Within HSE06+D3, BiCdO$_{2}$Br (space group I4mm, tetragonal) is found to have a formation energy per atom of -1.11 eV/atom.
V$_{2}$MoO$_{8}$ (space group Cm, monoclinic) was studied in r²SCAN, where its formation energy per atom equals -2.30 eV/atom.
BaGa (space group Cmcm, orthorhombic) was studied in GGA-PBE, where its formation energy per atom equals -0.37 eV/atom.
Within r²SCAN, Pt$_{6}$Tl$_{4}$P (space group P$\bar{6}$m2, hexagonal) is found to have a formation energy per atom of -0.21 eV/atom.
Ba3PbN (space group Pm-3m) was studied in r2SCAN+rVV10, where its formation energy per atom equals -0.71 eV/atom.
Within r2SCAN+rVV10, LaPd$_{3}$B (space group Pm$\bar{3}$m, cubic) is found to have a formation energy per atom of -0.55 eV/atom.
Within r²SCAN, Ru$_4$CaKP$_4$ (space group Cmmm, #65) is found to have a formation energy per atom of -0.85 eV/atom.
Na3NO4 (space group R3c) was studied in r²SCAN, where its formation energy per atom equals -1.12 eV/atom.
Pb$_{2}$IBr$_{5}$ (space group Pc, monoclinic) was studied in r2SCAN+rVV10, where its formation energy per atom equals -0.76 eV/atom.
RaAuBi (space group P$\bar{6}$m2, hexagonal) was studied in r2SCAN+rVV10, where its formation energy per atom equals -0.82 eV/atom.
Within r²SCAN, La$_{2}$ScInO$_{6}$ (space group R3, rhombohedral) is found to have a formation energy per atom of -3.29 eV/atom.
LaErAl$_{4}$ (space group R$\bar{3}$m, rhombohedral) was studied in r²SCAN, where its formation energy per atom equals -0.55 eV/atom.
LiYTe$_{2}$ (space group I4$_{1}$/amd, tetragonal) was studied in r2SCAN+rVV10, where its formation energy per atom equals -1.51 eV/atom.
cesium titanium(IV) chloride (space group Fm$\bar{3}$m, cubic) was studied in r2SCAN+rVV10, where its formation energy per atom equals -2.24 eV/atom. Measurements on it find a formation enthalpy of -1797 kJ/mol.
LuRuGa3 (space group Pm-3m) was studied in r²SCAN, where its formation energy per atom equals -0.60 eV/atom.
Within vdW-DF-cx, caesium hexachlorogermanate (space group Fm$\bar{3}$m, cubic) is found to have a formation energy per atom of -1.62 eV/atom. Experimentally, Cs2GeCl6 (Fm-3m) has a formation enthalpy of -1451 kJ/mol, or -1.671 eV/atom (single crystal, 298 K).
Within r²SCAN, CaPtAlSi$_{2}$ (space group I4mm, tetragonal) is found to have a formation energy per atom of -0.66 eV/atom.
RbSrBr$_{3}$ (space group Pnma, orthorhombic) was studied in r2SCAN+rVV10, where its formation energy per atom equals -2.25 eV/atom.
Within r²SCAN, Y2MgSn2 (space group P4/mbm) is found to have a formation energy per atom of -0.73 eV/atom.
Within r²SCAN, HeNb$_{10}$Ge$_{6}$ (space group P$\bar{3}$1m, trigonal) (spin polarization neglected) is found to have a formation energy per atom of -0.27 eV/atom.
Within r²SCAN, La$_{3}$Fe$_{2}$Si$_{2}$Se (space group I4/mmm, tetragonal) is found to have a formation energy per atom of -0.88 eV/atom.
Within r²SCAN, Mg$_{4}$P$_{6}$N$_{12}$S (space group I$\bar{4}$3m, cubic) is found to have a formation energy per atom of -1.02 eV/atom.
UMg2Ru2 (space group I4/mmm) was studied in r²SCAN, where its formation energy per atom equals -0.21 eV/atom.
Within GGA-PBE, BaPd (space group P63/mmc) is found to have a formation energy per atom of -0.57 eV/atom.